DFT results

formula & case & theory & remark & transition level below conduction band (0/-2) [eV] & transition level below conduction band (0/-1) [eV] & transition level below conduction band (-1/-2) [eV] \\
\hline
interstitial O$_2$ molecule in InGaZnO$_4$ (amorphous, 3 K/ps cooling) & site bordering a void, geometry at charge 0: spin-triplet O$_2$, both O atoms without metal bonds & HSE06 & a learned potential made the glass; not checked against measurements, and a related check on crystals missed; one site in one model & 0.57 & 0.40 & 0.75 \\